Computed values

When interstitial O in amorphous In-Ga-Zn oxide (In:Ga:Zn = 4:2:3) (mean over sites) is calculated with HSE06 (relaxed in HSE06) (remark: a learned potential made the glass; not checked against measurements, and a related check on crystals missed), the effective correlation energy U is -0.91 eV.